Simulation summary

* intermediate 1 in the scission of the Ti-O bond of TiO2 (cluster model Ti(OH)F2-OTi(OH)3) by the HF2⁻ anion in an aqueous medium, 3 further explicit waters, etchant at 1 mol/L, a path on which the metal first binds the new group; at this point: with the bond whole and a new group other than water on the metal: B3LYP-D4/C-PCM Ti-O distance (bond to the leaving group) 1.723 Å
* intermediate 2 of the Ti(OH)3-OTi(OH)3 + HF2⁻ reaction in water (Ti–O scission, cluster model of TiO2), 1 further explicit water, etchant at 1 mol/L, a path on which the metal first binds the new group; at this point: with the bond whole and a new group other than water on the metal: B3LYP-D4/C-PCM Ti-O distance (bond to the leaving group) 1.931 Å
* TS2 for Ti–O bond cleavage of TiF3–OSi(OH)3 by HCl in water, a cluster model of titanium silicate, 3 further explicit waters, etchant at 1 mol/L, its parts already together, a path on which the metal first binds the new group; at this point: H transfer: B3LYP-D4/C-PCM Ti-O distance (bond to the leaving group) 2.038 Å, magnitude of the imaginary frequency 515 cm-1
* the reactant complex of the gas-phase protolysis Ti(CH3CH(CH3)O)4 + HI → Ti(CH3CH(CH3)O)3I + CH3CH(CH3)OH, singlet: ωB97X-D3(BJ) Ti-O distance (bond that the reaction breaks) 1.95 Å, Ti-O Mayer bond order (bond that the reaction breaks) 0.51, H-I distance (bond that the reaction breaks) 2.06 Å, H-I Mayer bond order (bond that the reaction breaks) 0.50, Ti-I distance (bond that the reaction forms) 4.38 Å, Ti-I Mayer bond order (bond that the reaction forms) 0.04
* second intermediate in the aqueous cleavage of the Ti-O bond of Ti(OSiH3)2(OH)-OSiH3 (a cluster model of a silicate of Ti) by F⁻, 3 further explicit waters, etchant at 1 mol/L, a path on which the metal first binds the new group; at this point: with the bond whole and a new group other than water on the metal: B3LYP-D4/C-PCM Ti-O distance (bond to the leaving group) 2.236 Å, Ti-F distance (new bond) 1.877 Å, angle between the new bond and the bond to the leaving group 168 degrees